DFT results

With PET-OMat-S+D3(BJ) (machine-learned potential), we obtain for rhombohedral Sb₂S₃ in R3̄m ((0001) in-plane biaxial strain of +1.2%) a strain energy of 1.683 meV per atom and an average in-plane stress (tensile positive) of 0.945 GPa.
Calculations on rhombohedral ordered InSe₀.₅S₀.₅ in R3m ((0001) in-plane biaxial strain of +1.5%) with PBE+D3(BJ) yield a strain energy of 2.888 meV per atom and an average in-plane stress (tensile positive) of 1.112 GPa.
With CHGNet 0.3.0+D3(BJ) (machine-learned potential), we obtain for cubic ordered Sc₀.₇₅In₀.₂₅N in Pm3̄m ((001) in-plane biaxial strain of -1.6%) a strain energy of 4.916 meV per atom and an average in-plane stress (tensile positive) of -4.484 GPa.
With r2SCAN+rVV10, we obtain for 1T-SnSe₂ in P3̄m1 ((0001) in-plane biaxial strain of +3%) a strain energy of 17.46 meV per atom and an average in-plane stress (tensile positive) of 3.414 GPa.